Simulation summary

tetragonal cadmium orthosilicate in I-4 by a calculation of effective masses (r²SCAN on HSE06's structure, without spin-orbit coupling) -> hole effective mass in the lightest direction 2.16 m_0, separation ΔE between the top valence band and the next lower band at the hole band edge 0.50 eV, smallest vertical gap to the next band up among states near the conduction band edge 4.30 eV, minimum energy spacing between the highest and second-highest valence bands near the band edge 0.26 eV
SrRh2P2 in I4/mmm by DFT (r2SCAN) -> solar absorptance αs (flat surface) 50 %, plasmonic figure of merit −ε′/ε″ at 532 nm 0.00, power reflection coefficient at 532 nm 36 %, visible light transmission (VLT) at 10 nm film thickness 41 %, polarization contrast in reflectance at 532 nm 10 points, ratio of the two largest principal plasma energies (smaller/larger) 1
rhombohedral LiCdO in R-3m by DFT (r2SCAN) -> electron effective mass m* 0.21 m_0
triclinic SrHgAs2O7 in P-1 by DFT (r2SCAN) (remark: without LO-TO splitting) -> highest phonon wavenumber at q = 0 (without LO–TO splitting) 898 cm^-1
orthorhombic NaGaS2 in Pna21 by DFT (r2SCAN) -> mass per unit volume 2.82 g/cc, energy relative to competing phases 10 meV/atom, cohesive energy 3.58 eV atom⁻¹
cubic Tl4AuI3 in Im-3m by r²SCAN+rVV10 -> mean atomic volume 34 Å³ per atom
monoclinic BiHg4Se2Cl5 in P21/c by r²SCAN+rVV10 -> mean atomic volume 29 Å³ per atom
Li2LaIn in P63/mmc by DFT (r2SCAN) -> maximum magnetic moment on an individual atom 0.13 μ_B, magnetization 0.07 T, Fermi-level spin polarization magnitude 31 %
rhombohedral KBiTeS in R3m by vdW-DF3-opt2 -> magnetization M 0.0 μB per atom
tetragonal MgTl2Bi in P4/mmm by DFT (r2SCAN) -> mass per unit volume 9.29 g/cc, energy relative to competing phases 131 meV/atom, cohesive energy 2.07 eV atom⁻¹, total DOS at the Fermi energy 0.33 per eV per atom
orthorhombic potassium trifluoroberyllate in Pnma by r²SCAN, of the electrons alone, at long wavelengths -> birefringence Δn 0.006, index of refraction 1.356
triclinic Sr3Au2O6 in P1 by DFT (r2SCAN) -> mean atomic volume 17 Å³ per atom